First-principles data

compound & system & method & remark & bond dissociation energy at 0 K [eV] \\
\hline
gas-phase dissociation GaMe2I → GaMeI + CH3 & - & PBE0-D3(BJ)//ωB97X-D3(BJ) & not checked against measurements & 3.03 \\
Si(GeH$_3$)F$_3$ → SiF$_3$ + GeH$_3$ (gas phase) & - & B2GP-PLYP-D3(BJ)//ωB97X-D3(BJ) & not checked against measurements & 3.40 \\
gas-phase dissociation AlMe(tBu) → AlMe + tBu & - & PBE0-D3(BJ)//ωB97X-D3(BJ) & not checked against measurements & 1.35 \\
gas-phase dissociation In(acac)3 → In(acac)2 + acac & acac: acetylacetonato & r2SCAN-D4//ωB97X-D3(BJ) & not checked against measurements & 3.77 \\
gas-phase dissociation Ga(C5Me5) → Ga + C5Me5 & - & ωB97M-V//ωB97X-D3(BJ) & not checked against measurements & 3.34 \\
the gas-phase dissociation ZnH2 → ZnH + H & - & r2SCAN-D4//ωB97X-D3(BJ) & not checked against measurements & 3.27 \\
cleavage of the SbFBr–F bond in gas-phase SbF$_2$Br & - & r2SCAN-D4//ωB97X-D3(BJ) & not checked against measurements & 4.76 \\
cleavage of the TaCl$_3$–I bond in gas-phase TaCl$_3$I & - & PBE0-D3(BJ)//ωB97X-D3(BJ) & not checked against measurements; includes a large, rough spin-orbit shift; a ground state's spin is unsure & 3.03 \\